- rhombohedral LaAlO3 in R-3c, vacancy of La, net spin 1 μB at charge -2 and 0 μB at charge -3: r2SCAN (remark: depends on the cell's size; this method missed its lab check) (2-/3-) defect level above the top of the valence band 0.28 eV, (2-/3-) defect level below the bottom of the conduction band 4.11 eV
- interstitial H inside the layer in free-standing monolayer 1T-ZrSe2: dielectric-dependent range-separated hybrid r2SCAN (remark: the same atoms are lower as another defect; such values missed their lab check) (+/-) defect level above the top of the valence band 0.80 eV, (+/-) defect level below the bottom of the conduction band 1.02 eV, Fermi-level position of the +1/-1 charge-state transition, with the vacuum level as zero -5.69 eV
- extra Y atom in OSG (SiCOH) with a methyl group on every Si, mean over the most stable site of each cell: r2SCAN+rVV10 on r2SCAN geometries (remark: not checked against measurements; the glass is a bond-switching model) (2+/+) defect level above the top of the valence band 1.08 eV, (+/0) defect level above the top of the valence band 4.60 eV
- V atom inserted into amorphous Si₃N₄, mean over the most stable site of each cell: HSE06 on r2SCAN geometries (remark: not checked against measurements; a learned potential made the glass; the guest binds to a flaw of the glass in some cells) (3+/2+) defect level above the top of the valence band 1.08 eV, (2+/0) defect level above the top of the valence band 2.08 eV
- ordered Hf₀.₅Zr₀.₅O₂ in No. 7, defect pair of a Sc dopant on a Hf site and an Y dopant on a Hf site (Sc_Hf–Y_Hf), ordered alloy, ground-state structure in each charge state: HSE06 (remark: the pair may not be bound; its two charges lie on unlike sites or axes; not checked against measurements) (0/2-) defect level above the top of the valence band 1.01 eV, rate of change with pressure of ET − EV for the (0/-2) level -12 meV/GPa, pressure dependence of the (0/-2) level depth below EC, d(EC − ET)/dP 23 meV/GPa
- rhombohedral yttrium oxyfluoride in No. 166, Br dopant on an O site (Br_O): DD-RSH-CAM (remark: the carriers may be the host's own; a charge may not be stable; the host's gap may be too wide; this method missed its lab check) (0/-) defect level above the top of the valence band 7.23 eV, (0/-) defect level below the bottom of the conduction band 1.29 eV
- hexagonal cadmium sulphide, Rh dopant on a Cd site (Rh_Cd): r2SCAN+rVV10 with HSE06 band edges (remark: less sure for a partly filled d or f shell; a charge may not be stable) (2+/+) defect level above the top of the valence band 0.22 eV, (2+/+) defect level below the bottom of the conduction band 2.01 eV
- complex of two neighboring N_Se defects, one in each Se plane, in free-standing single-layer 2H-MoSe₂: r2SCAN+rVV10 (remark: such values missed their lab check) (0/-) defect level above the top of the valence band 1.38 eV, (0/-) defect level below the bottom of the conduction band 0.19 eV, Fermi-level position of the 0/-1 charge-state transition, with the vacuum level as zero -4.20 eV, (-/2-) defect level above the top of the valence band 1.56 eV, (-/2-) defect level below the bottom of the conduction band 0.01 eV, Fermi-level position of the -1/-2 charge-state transition, with the vacuum level as zero -4.02 eV
- rhombohedral antimony(III) telluride, Re dopant on a Sb site (Re_Sb): r2SCAN+rVV10 with HSE06 band edges (remark: an unsure finite-size correction; spin-orbit coupling matters here, and is left out; less sure for a partly filled d or f shell; a charge may not be stable; this method missed its lab check) (0/-) defect level above the top of the valence band 0.39 eV, (0/-) defect level below the bottom of the conduction band 0.05 eV
- diamond-cubic germanium, defect pair of a S substitutional and O in an interstitial position (S_Ge–Oᵢ), most favourable atomic arrangement for each defect charge: r2SCAN (remark: one charge would lose its carrier to a band) (2+/+) defect level above the top of the valence band 0.00 eV, rate of change with pressure of ET − EV for the (+2/+1) level 9 meV/GPa, pressure dependence of the (+2/+1) level depth below EC, d(EC − ET)/dP 37 meV/GPa
- hafnon (hafnium silicate), Au in an interstitial position (Auᵢ): DD-RSH-CAM (remark: a lower state may be missing; spin-orbit coupling matters here, and is left out; the carriers may be the host's own; less sure for a partly filled d or f shell; this method missed its lab check) (3+/2+) defect level above the top of the valence band 2.01 eV, (3+/2+) defect level below the bottom of the conduction band 6.88 eV, (2+/+) defect level above the top of the valence band 2.68 eV, (2+/+) defect level below the bottom of the conduction band 6.22 eV, (+/-) defect level above the top of the valence band 5.72 eV, (+/-) defect level below the bottom of the conduction band 3.17 eV
- aluminum antimonide in No. 216, Ir dopant on an Al site (Ir_Al): G₀W₀@r2SCAN + r2SCAN+rVV10 relaxation energies (remark: spin-orbit coupling matters here, and is left out; less sure for a partly filled d or f shell; a charge may not be stable; not converged with the cell's size; not checked against measurements) (2+/+) defect level above the top of the valence band 0.17 eV
- beta-Si3N4 in P63/m, vacancy of N next to interstitial H, on the N site with 3 Si neighbours at a mean 1.73 Å, net spin 1 μB at charge +1 and 0 μB at charge 0, in a metastable form at charge +1: HISS (remark: one charge is never the lowest (negative U); this method missed its lab check) (+/0) defect level above the top of the valence band 1.35 eV, (+/0) defect level below the bottom of the conduction band 5.28 eV
- monoclinic ZrO2 in P21/c, Be on Zr's site: G₀W₀@r2SCAN + r2SCAN relaxation energies (remark: the host's gap may be too narrow; the carriers probably lie mostly on the host's atoms; not converged with the cell's size; not checked against measurements) (2+/+) defect level above the top of the valence band 1.29 eV
- monoclinic hafnia, defect pair of a W dopant on a Hf site and H in an interstitial position (W_Hf–Hᵢ), total magnetization (μB): 1 for q = 0, 2 for q = -1: HISS (remark: this method missed its lab check) (0/-) defect level above the top of the valence band 5.22 eV, (0/-) defect level below the bottom of the conduction band 1.36 eV
- zircon-type ZrSiO₄, defect pair of an Al dopant on a Si site and H in an interstitial position (Al_Si–Hᵢ), most favourable atomic arrangement for each defect charge: HSEsol (remark: not checked against measurements) (+/0) defect level above the top of the valence band 0.21 eV, rate of change with pressure of ET − EV for the (+1/0) level -2 meV/GPa, pressure dependence of the (+1/0) level depth below EC, d(EC − ET)/dP 28 meV/GPa